DFT results

PBE gives Hg6S5Se (C2/m) a mean distance from the Hg site to its 6 nearest neighbours of 2.811 Å. LDA gives Li3Hg2SbO6 (C2/m) a mean distance from the Hg site to its 6 nearest neighbours of 2.384 Å. PBEsol gives AgHg2GaO4 (P2/m) a mean distance from the Hg site to its 6 nearest neighbours of 2.659 Å. PBE gives HgSb4 (P2_1/c) a mean distance from the Hg site to its 6 nearest neighbours of 3.275 Å. PBE predicts that Li3HgB4C4 (P2/m) has a mean distance from the Hg site to its 6 nearest neighbours of 2.751 Å.